polar orthorhombic (Pca21) HfO2 with Y on 6.25% of the cation sites and compensating vacancies on 1.56% of the O sites (ε = +2% (biaxial), (001) film, Hf30Y2O63 SQS supercell, uniform P reversal, spacer and polar layers trading places) was studied in r2SCAN+rVV10, where its average anion displacement during polarization switching, measured against the cations equals 0.491 Å and its anion effective charge Z_eff averaged over its displacement equals -1.86 e.
Within harmonic transition-state theory on r2SCAN+rVV10//rev-vdW-DF2, H2O* → OH* + H* on Rh(111) with 2.5 Me-amd per nm² (1.57 nm² cell, Me-amd: N,N'-dimethylacetamidinate) (remark: the same calculation in rev-vdW-DF2 missed its lab check on clean surfaces' barriers; the slab's lower magnetic state isn't used) is found to have a base-10 logarithm of the forward reaction rate constant in s⁻¹ at 200 °C of 4.2, a base-10 logarithm of the forward reaction rate constant in s⁻¹ at 300 °C of 5.3, a base-10 logarithm of the forward reaction rate constant in s⁻¹ at 400 °C of 6.2 and a log10 of the reverse rate constant in s⁻¹ at 300 °C, per site at unit coverages of 5.0.
Within PBEsol, the band of the bend of OH bonded to Hf and Si (one mode per cell) at the reacting site after the step O-HfCl3* + MeOH → O-HfCl2(OMe)* + HCl (earlier: HfCl4 binds at O-H and loses Cl as HCl) on OH-terminated α-cristobalite SiO2(101) with 4.9 single Si-OH groups per nm² (supercell cross-section 1.6 nm²) (remark: such values missed their lab check in r2SCAN+rVV10; the product may have lower forms) is found to have a harmonic frequency of 1030 cm-1.
The reaction Si-H* + Co(iPr-amd)2 → Si-Co(iPr-amd)* + HiPr-amd (ligand exchange on a hydrogen-ended surface; iPr-amd = N,N'-diisopropylacetamidinato) on silicon (100)-(2×1) surface, dimer dangling bonds each saturated by one H (periodic surface cell, 1.18 nm²) was studied in r2SCAN+rVV10 (remark: not checked against measurements; crowded by its periodic images), where its activation barrier from the adsorbed state equals 0.62 eV and its reverse reaction barrier relative to the adsorbed product state equals 0.86 eV.
Si replacing As paired with a missing Ga atom (Si_As–V_Ga) in cubic AsGa (charge -1, spin 1/2, about Cs symmetry, nucleus: As with 4 Ga at 2.45 to 2.47 Å, 3.99 Å from the atom with the most spin, mean of 2 alike) was studied in DD-PBE0 on HSE06 geometries (remark: this charge is never the stable one; the isotropic part lacks core polarization), where its isotropic part of the ⁷⁵As hyperfine interaction equals 34.9 MHz and its b(⁷⁵As) (anisotropic hf term, A∥ = a + 2b) equals 16.5 MHz.
a C vacancy with added 4 H near the interface of SiO2 on the polar faces of 4H-SiC (3.8 Å into the 4H-SiC from interface 1, the Si face, (0001), of 4H-SiC against SiO2) was studied in r²SCAN (remark: one site in one model; not checked against measurements), where its binding energy (positive if bound) relative to 4 separate atoms of interstitial H 7.0 Å into the 4H-SiC (Fermi level at the VBM of 4H-SiC) equals 2.80 eV, its binding energy (positive if bound) relative to 4 separate atoms of interstitial H 7.0 Å into the 4H-SiC (Fermi level at mid-gap of 4H-SiC) equals 9.93 eV and its binding energy (positive if bound) relative to 4 separate atoms of interstitial H 7.0 Å into the 4H-SiC (Fermi level at the CBM of 4H-SiC) equals 4.58 eV.
Within r2SCAN-D4/SMD//B3LYP-D4, Si–O scission by H2F3⁻(aq) in Si(OH)3-OPO(OH)2 (PSG cluster model) (3 extra explicit H2O, [etchant] = 1 M, associative pathway) (remark: this method missed its lab check) is found to have a Gibbs free energy of the reactant complex relative to the separated reactants at 25 °C of -43.2 kJ mol⁻¹, a relative Gibbs free energy of TS1 (Si-F bond forming and 4 H transfers, 25 °C, separated reactants set to zero) of -6.4 kJ mol⁻¹, a ΔG for forming the first intermediate, an adduct, from the separate reactants at 25 °C of -38.3 kJ mol⁻¹, a Gibbs energy ΔG at 25 °C of transition state 2 (2 hydrogen transfers) referenced to infinitely separated reactants of -14.6 kJ mol⁻¹, a second-intermediate free energy referenced to the free reactants (adduct, 25 °C) of -40.8 kJ mol⁻¹ and a Gibbs energy ΔG at 25 °C of transition state 3 (silicon–oxygen bond cleavage accompanied by hydrogen transfer) referenced to infinitely separated reactants of -28.1 kJ mol⁻¹.
Within r2SCAN on HSE06 geometries, C replacing Al paired with La replacing Al (C_Al–La_Al) in sapphire (Al2O3) (charge +2, spin 1/2, about C1 symmetry, nucleus: O with 4 Al at 1.85 to 1.98 Å, 4.83 Å from the atom with the most spin) (remark: in a test radical the isotropic part was over 25% off the all-electron value) is found to have an isotropic ¹⁷O hyperfine constant A_iso of -4.41 MHz and an electron–nuclear dipolar coupling constant T for ¹⁷O (A∥ = A_iso + 2T) of -3.75 MHz.
Within r²SCAN, Sc replacing Zr (Sc_Zr) in monoclinic O2Zr (energetically preferred configuration in each charge state) (remark: not checked against measurements) is found to have a P_min (q = -1, E_F at VBM), lowest principal value of the elastic dipole tensor P_ij (P > 0 for expansion) of -2.0 eV, an elastic dipole P_mid (intermediate eigenvalue, positive for outward expansion of the crystal), charge -1, E_F = VBM of -1.4 eV and a largest principal value of the elastic dipole tensor in charge state -1 with the Fermi level at the VBM (positive for lattice expansion) of 2.8 eV.
Within rev-vdW-DF2, B at a subsurface interstitial site of Al-terminated Al3Ti(110) (1.4 B atoms/nm², lowest-energy site within 2.15 Å below the surface) is found to have a perpendicular height of boron measured from the outermost atoms of the clean surface of -2.49 Å, a closest boron–aluminum contact distance of 2.09 Å, a closest boron–titanium contact distance of 2.11 Å and a B Bader charge of -2.71 e.
Within r2SCAN+rVV10//rev-vdW-DF2, SiH3CH3 adsorbed on Ni-terminated δ-Ni2Si(100) (axes b < a < c) precovered with 13.4 Si per nm² (cell cross-section 1.05 nm^2) (remark: the same calculation in rev-vdW-DF2 missed its lab check on clean surfaces) is found to have an adsorption energy ΔE_ads (exothermic negative) of -0.38 eV.
Ta replacing Hf paired with H in an interstitial position (Ta_Hf–H_i) in HfO4Zr [Pc] (spin-polarized, total moment 0 μB at charge state 0 and 1 μB at charge state -1, not the lowest-energy structure but a metastable one at charge state -1) was studied in HSE06 + one-dimensional multiphonon theory (remark: such values missed their lab check badly, and real capture can be far faster), where its direct multiphonon-emission cross section for conduction-band electron capture at 300 K, q = 0 equals 3.9e-15 cm², its direct multiphonon-emission cross section for conduction-band electron capture at 150 K, q = 0 equals 5.9e-15 cm², its direct multiphonon-emission cross section for conduction-band electron capture at 450 K, q = 0 equals 2.8e-15 cm², its electron trapping coefficient at 300 K via direct multiphonon emission, trap charge state 0 prior to capture equals 3.3e-08 cm³/s and its local Arrhenius activation energy of the electron-capture cross-section σ_n at about 300 K, trap charge 0 before capture equals -0.02 eV.
A Zn atom (with a share of the trapped electrons; neighbours O at 1.88 and 1.95 Å; nearest metal Zn at 2.44 Å; 2.88 Å from the defect) at an O vacancy holding one H (charge -1; as H on metal; the missing O was bonded to 4 Zn; nearest metals Zn at 1.8 Å, Zn at 1.8 Å, Zn at 2.0 Å, Zn at 2.1 Å and Zn at 2.9 Å) in non-crystalline In-Zn oxide of metal composition In:Zn = 1:2 was studied in HSE06 ΔSCF on r2SCAN geometries (remark: not checked against measurements; a learned potential made the glass; it may ionize in a larger cell; metals trap two of the electrons, and in HSE06 such forms are almost never as stable as charge +1; without the cell's charged background, about 0.2 eV higher per unit of positive charge), where its Zn 2p XPS binding energy shift vs. the mean over Zn atoms in the defect-free film equals 0.06 eV.
An O atom (bonded to 1 In and 2 Ga; to 2 In and 2 Ga without the defect; 3.60 Å from the defect) at interstitial H (charge -1; as H on metal; nearest metals In at 1.8 Å, Ga at 1.9 Å, In at 2.5 Å, Zn at 2.6 Å and In at 3.2 Å) in amorphous In-Ga-Zn-O (In:Ga:Zn = 2:3:1) was studied in HSE06 on r2SCAN geometries (remark: such values missed their lab check; a learned potential made the glass; usually not the lowest form at this charge), where its C_Q (e²qQ/h) of ¹⁷O equals 5.07 MHz.
Within PBE0-D4//rev-vdW-DF2, the sublimation Li2(hmds)2(C5H10O)2(s) → Li2(hmds)2(C5H10O)2(g) (C5H10O has SMILES C1CCOCC1) (molecular solid crystallizing in P21/c, primitive cell containing 4 formula units) (remark: the same calculation in rev-vdW-DF2 missed its lab check on differences between like compounds) is found to have a sublimation energy excluding zero-point and thermal contributions of 125.6 kJ mol⁻¹, a latent heat of sublimation at 298 K, estimated by subtracting 2RT from the static energy of 120.7 kJ mol⁻¹ and a D4 vdW part of the vibrationless sublimation energy of 155.1 kJ mol⁻¹.
Ru(C2H5)Cp(CO)2 adsorbed on Ru(10-15) precovered with 8.9 CO per nm² (cell cross-section 1.69 nm^2) was studied in optB88-vdW//rev-vdW-DF2 (remark: the same calculation in rev-vdW-DF2 missed its lab check on clean surfaces), where its adsorption energy ΔE_ads (exothermic negative) equals -2.08 eV.
Within LAK ΔSCF on r2SCAN geometries, an O atom (neighbours Ga at 1.81 Å (which has 4 O), Zn at 1.91 Å (4 O), In at 2.24 Å (5 O); 3.52 Å from the defect) at an O vacancy holding one H (charge -1; as H on metal; the missing O was bonded to 2 In and 2 Zn; nearest metals In at 1.7 Å, In at 2.1 Å, Zn at 2.3 Å, Zn at 2.3 Å and In at 3.2 Å) in amorphous In-Ga-Zn-O (In:Ga:Zn = 4:2:3) (remark: not checked against measurements; a learned potential made the glass; metals trap two of the electrons, and in HSE06 such forms are almost never as stable as charge +1; without the cell's charged background, about 0.2 eV higher per unit of positive charge) is found to have an O 1s XPS binding energy shift vs. the mean over O atoms in the defect-free film of -0.32 eV.
Within LAK on r2SCAN geometries, a Ga atom (neighbours O at 1.81, 1.86 and 1.88 Å; nearest metal Zn at 2.68 Å; 1.88 Å from the defect) with the most spin in its sphere at an O vacancy holding one H (charge 0; as H on metal; the missing O was bonded to 1 In, 1 Ga and 1 Zn; nearest metals Ga at 1.9 Å, Zn at 1.9 Å, In at 2.5 Å, Ga at 2.6 Å and In at 2.9 Å) in amorphous InGaZnO4 (remark: not checked against measurements; a learned potential made the glass; it may ionize in a larger cell; the isotropic part lacks core polarization; this form is never the stable one in HSE06) is found to have an A_iso(⁶⁹Ga) of 2102 MHz, a ⁶⁹Ga principal HFCC (smallest in magnitude) of 2019 MHz, a ⁶⁹Ga HFC tensor principal value of intermediate magnitude of 2021 MHz and a ⁶⁹Ga hyperfine tensor eigenvalue of greatest magnitude of 2267 MHz.
A Ga atom (bonded to 4 O at 1.81 to 1.87 Å) (the higher in coupling of 2 such) in amorphous In-Ga-Zn oxide (In:Ga:Zn = 1:4:1) (defect-free, quenched sample 5) was studied in r2SCAN with semicore states (remark: such values missed their lab check; a learned potential made the glass), where its C_Q (e²qQ/h) of ⁷¹Ga equals 12.4 MHz.
Within r²SCAN, Zn replacing N (Zn_N) in NNb [P-6m2] is found to have a Bader charge on Zn of -0.68 e, a Zn magnetic moment of 0 μ_B, a V_rel of 11.3 Å³, a nearest Zn–Nb separation of 2.35 Å and a nearest Zn–N separation of 2.92 Å.
interstitial O near the interface of monoclinic HfO2(001) on amorphous SiO2 (2.3 Å into the monoclinic HfO2 from interface 2, bonded to 3 Hf at charge 0, bonded to 3 Hf at charge -2) was studied in r²SCAN (remark: one site in one model; a metastable level in HSE06; the defect moves or rebonds away from this site; the same calculation in HSE06 missed its lab check), where its defect level (0/-1) measured from the valence band edge of monoclinic HfO2 equals 1.33 eV.
Ge replacing Nb (Ge_Nb) in Al3Nb [I4/mmm] (chemical-potential range limited by precipitation of the pure elements or by vacancies forming spontaneously, without other compounds as competing phases) was studied in PBEsol on r2SCAN geometries (remark: not checked against measurements), where its solution energy of Ge under Nb-rich conditions, relative to bulk Ge equals 3.72 eV and its solution energy of Ge under Al-rich conditions, relative to bulk Ge equals 2.02 eV.
Mg replacing Ga paired with Zn replacing Ga (Mg_Ga–Zn_Ga) in α-GaN (total spin moment of 2 μB in the 0 charge state and 1 μB in the -1 charge state) was studied in DD-r2SCAN (remark: from an extrapolated curve; such barriers missed their lab check, and real ones can be far lower), where its classical hole trapping barrier from configuration-coordinate potential energy curves, defect charge -1 before capture equals 0.07 eV and its Marcus barrier for hole capture in charge state -1 equals 0.05 eV.
oxygen-deficient Ga-doped rutile TiO2 (2 Ti-site Ga and 1 O vacancy in 8 f.u.) (most stable configuration found, (101)-oriented film pseudomorphic on RuO2, P1 symmetry, axes of the ideal rutile cell) was studied in LDA (remark: not checked against measurements; for one orientation of the dopants; the film keeps a shear from its dopants' order; undoped rutile TiO2 comes out much too soft; includes local shifts around the defects), where its ionic contribution to the polarization based on formal charges equals 10.9 μC/cm².
Within PBEsol on r2SCAN geometries, molybdenum impurity atoms dissolved in W [Pm-3n] (remark: the same calculation in r2SCAN missed its lab check on differences between solutes) is found to have an equilibrium E_a for diffusion via vacancies, from the ground-state site of 6.49 eV.
Within RPBE//rev-vdW-DF2, the reaction tmm* → CH2C(CH)CH2* + H* on Al-terminated NiAl(100) (tmm: trimethylenemethane) (remark: not checked against measurements) is found to have a reaction energy with each species adsorbed separately of -0.05 eV.
Within rev-vdW-DF2, SiBr2Cl2 adsorbed on Si-terminated ZrSi2(021) (axes c < a < b) (remark: this method missed its lab check on binding energies) is found to have a harmonic ΔG_ads at 200 °C, 10 Pa of 0.85 eV, a harmonic ΔG_ads at 300 °C, 10 Pa of 1.10 eV and a harmonic ΔG_ads at 400 °C, 10 Pa of 1.36 eV.
Within DD-RSH-CAM, K in an interstitial position (K_i) in orthorhombic Sb2Se3 (remark: this charge state isn't settled) is found to have a r_min(K–Se), charge state q = -1 of 3.01 Å.
The reaction CoCp(CO)2 → Co(C5H5)(CO)* + CO (neutral ligand's displacement) on hydroxylated monoclinic HfO2(-111), with 2.3 terminal OH and 2.3 bridging OH per nm² (1.31 nm² cell) was studied in transition-state theory on HSE06-D3(BJ)//r2SCAN+rVV10 (remark: not checked against measurements; a spin crossing wasn't calculated; its electronic state is in doubt; the barrier may be largely the molecule's release from another site; the products lie above the transition state), where its log10(k/s⁻¹) from the adsorbed state at 300 °C equals 3.2 and its log10(k/s⁻¹) from the adsorbed state at 400 °C equals 4.9.
Sn replacing In paired with a missing Ga atom (Sn_In–V_Ga) in CuAu-type As2GaIn (ordered phase of the alloy, minimum-energy defect configuration at each q) was studied in HSEsol (remark: not checked against measurements), where its P_min (q = -2, E_F at VBM), lowest principal value of the elastic dipole tensor P_ij (P > 0 for expansion) equals -8.4 eV, its elastic dipole P_mid (intermediate eigenvalue, positive for outward expansion of the crystal), charge -2, E_F = VBM equals -8.1 eV and its largest principal value of the elastic dipole tensor in charge state -2 with the Fermi level at the VBM (positive for lattice expansion) equals -5.4 eV.
Mn at the coincidence interface of Cu(111) with two sheets of 2H-MoS2 (1 solute per 1.04 nm², 19:12 surface unit cell match, twist angle 6.6°, MoS2 strain -0.2% and -0.2%) was studied in RPBE+D4 (remark: the same calculation in r2SCAN missed its lab check; an idealized interface, with no sites tried inside the MoS2; includes a transfer of charge that parted faces wouldn't have), where its ΔW_sep per solute atom (Rice-Wang), solute on the MoS2 fracture surface, negative for embrittlement equals 2.05 eV.
Within HSE06, Al replacing Y paired with F replacing O (Al_Y–F_O) in C-type O3Y2 (energetically preferred configuration in each charge state) (remark: not checked against measurements) is found to have a relaxation volume at charge -1, Fermi level at the top of the valence band of 2.2 Å³, a V_rel (q = -1, E_F = CBM) of -2.5 Å³, a minimum dE_f/dε over defect orientations for biaxial tensile strain in the (001) plane, q = -1, E_F at the VBM of -39 meV/%, a max. slope of formation energy vs. (001) biaxial tensile strain across orientational variants of the defect, q = -1, E_F = VBM of 0 meV/%, a strain sensitivity of the defect formation energy under [110] uniaxial tensile stress, signed minimum over orientations (q = -1, Fermi level at VBM) of -73 meV/% and an upper limit over orientations of the formation energy vs. tensile strain slope, uniaxial stress along [110], charge -1, Fermi energy at the valence band edge of 62 meV/%.